DFT results

Compound  Case  Theory  Remark  Mixing energy relative to isostructural In$_{4}$Te$_{2}$SeS and Ga$_{4}$Te$_{2}$SeS sheets [meV/atom]
InGa$_{3}$Te$_{2}$SeS  free-standing 2D crystal  DFT (PBEsol)  doubtful: it includes the strain energy of another functional's geometry  16.04